DFT results

At the r2SCAN level, Rh4IrGa5 (space group P4/mmm) (remark: metallic, and in good metals electrons carry most of the heat) shows a ratio of bulk to shear moduli (K/G) of 2.88, a vl of 5.22 km/s, a vt of 2.54 km/s, a mean acoustic wave velocity of 2.86 km/s, a Debye temperature (ΘD) of 356 K and a minimum lattice thermal conductivity of 1.0 W/(m·K).